Computed values

r²SCAN+rVV10 predicts that ClLa2Os2 in P63/mmc, No. 194 has an electric field gradient V_zz at La of 2.67 ×10²¹ V/m², an asymmetry parameter η of the La EFG tensor of 0.00, an absolute value of the nuclear quadrupole coupling constant of lanthanum of 13.3 MHz, a highest NQR transition frequency for La of 2.85 MHz, an electric field gradient V_zz at Cl of -0.41 ×10²¹ V/m² and an asymmetry parameter η of the Cl EFG tensor of 0.00.
DFT-HSE06 predicts that Bi2CaSr2 in Ibam, No. 72 has a theoretical E_g (direct) of 1.13 eV, a theoretical SOC-corrected band gap of 0.58 eV and a theoretical spin-orbit-corrected direct band-gap energy of 0.80 eV.
DFT-r2SCAN predicts that Ag3PtY2 in Pmm2, No. 25 has a L* of 81, a color coordinate a* of 2, a CIELAB b* of 16 and a CIELAB chroma C* of 16.
DFT-r2SCAN gives BiC2Ti3 in P63/mmc, No. 194 a Ti 3d projected DOS at the Fermi level (states/eV per Ti atom) of 0.80, a C 2p projected DOS at the Fermi level (states/eV per C atom) of 0.051, a Bi 6s projected DOS at the Fermi level (states/eV per Bi atom) of 0.031 and a Bi 6p projected DOS at the Fermi level (states/eV per Bi atom) of 0.33.
DFT-r2SCAN predicts that Bi3NZr5 in P63/mcm, No. 193 has a mean imaginary dielectric constant ε₂ due to interband transitions at wavelengths of 800 to 2500 nm of 37.
DFT-r2SCAN predicts that Na2Pd3O4 in Immm has an electric field gradient V_zz at Na of -0.45 ×10²¹ V/m², an asymmetry parameter η of the Na EFG tensor of 0.53, an absolute value of the nuclear quadrupole coupling constant of sodium of 1.13 MHz, a highest NQR transition frequency for Na of 0.589 MHz, an electric field gradient V_zz at O of -6.92 ×10²¹ V/m² and an asymmetry parameter η of the O EFG tensor of 0.25.
DFT-r2SCAN predicts that Ge5SSe4 in C2/m, No. 12 has a G-modulus of 49.3 GPa, a Young's modulus of 117 GPa, a transverse contraction ratio of 0.19, a mass density of 5.44 g/cm³, a bulk modulus B of 62.8 GPa and an elastic anisotropy index Aᵁ of 0.96.
DFT-r2SCAN predicts that Al5CeNi2 in Immm, No. 71 has an elastic constant C44 of 59.7 GPa, an elastic constant C55 of 74.2 GPa and an elastic constant C66 of 91.8 GPa.